Simulation summary

## bare C54-TiSi2(001), surface Ti atom (bonded to 8 Si, and to Cl of the adsorbate; 0.1 Å above the adsorbate-free surface's top heavy atom; one of 4 alike) beside reacted GeCl4 (split into Ge (on Si) and 4 × Cl (on Ti)), coverage 0.64 per nm²
PBEsol ΔSCF on r²SCAN+rVV10 geometries results
remark: its lab check passed, but had no case like this; the thin slab distorts; the surface is metastable, as it has a lower form; other products may be lower
Ti 2p3/2 binding energy shift relative to the substrate peak: 0.81 eV

## bare TiN(100), surface Ti atom (bonded to 5 N, and to N of the adsorbate; 0.4 Å above the adsorbate-free surface's top heavy atom) beside intact adsorbed NH, coverage 0.86 per nm²
PBEsol ΔSCF on r²SCAN+rVV10 geometries results
remark: its lab check passed, but had no case like this; a bond of the surface opens
Ti 2p3/2 binding energy shift relative to the substrate peak: 0.22 eV

## hydroxylated anatase TiO2(001), with 4.7 terminal OH per nm², surface Ti atom (bonded to 5 O, and to Cl of the adsorbate; 1.6 Å below the adsorbate-free surface's top heavy atom; one of 2 alike) beside intact adsorbed Si(nPr)Cl3, coverage 0.78 per nm²
HSE06 ΔSCF on r²SCAN+rVV10 geometries results
remark: its lab check passed, but had no case like this; the real surface's full reconstruction is left out; less sure for a transition metal in a compound
Ti 2p3/2 binding energy shift relative to the substrate peak: -0.11 eV